| Formula | System | Theory | Remark | Result |
|---|---|---|---|---|
| slab model of the tetragonal HfO$_{2}$ (101) surface (P42/nmc, free-standing, 6 cation layers) | indexed on a 3.6 × 3.6 × 5.2 Å cell, bare, doped with 1 Y for Hf and 1 interstitial H per 45 Å² cell, dopants in the second cation layer | r2SCAN+rVV10 | not checked against measurements; the doped film is only metastable | solution energy (taking up bixbyite Y2O3 and H2O and giving off monoclinic HfO2) -0.325 eV per Y; change in vacuum-level offset upon doping (face nearer the dopants minus far face) 0.53 eV |
| free-standing α-Al$_{2}$O$_{3}$(0001) slab (corundum, R-3c) with 7 cation layers | indexed on a 4.8 × 4.8 × 13.0 Å cell, 2×2 cell, bare, doped with 1 Y for Al per 78 Å² cell, dopants in the outermost cation layer | r2SCAN on r2SCAN+rVV10 geometries | not checked against measurements | solution energy (taking up bixbyite Y2O3 and giving off corundum) 0.607 eV per Y; change in vacuum-level offset upon doping (face nearer the dopants minus far face) -1.36 eV |
| a free-standing (-111) film of 6 cation layers cut from monoclinic (P21/c) Hf0.5Zr0.5O2 | Hf and Zr in alternate planes, bare, doped with 2 Y for Hf and 1 O vacancy per 44 Å² cell, dopants in the middle layers | r2SCAN+rVV10 | not checked against measurements | doping reaction energy (reactant: bixbyite Y$_{2}$O$_{3}$, by-product: monoclinic HfO$_{2}$) 0.749 eV per Y; magnitude of the dopant-induced change in the vacuum potential step across the slab 0.43 eV |